Computed values

r2SCAN+rVV10 gives HCl-adsorbed hydroxylated β-Ga2O3(010) (4.4 HCl/nm² on a surface with 5.8 terminal and 5.8 bridging OH/nm²) (1.37 nm² supercell) (remark: from a provisional projection) an arithmetic mean of the Cl-Ga ICOHP over added Cl atoms bonded to 1 Ga of -4.60 eV and an ICOBI-derived mean bond order of Cl–Ga bonds formed by added Cl having 1 Ga in the first coordination shell of 0.54.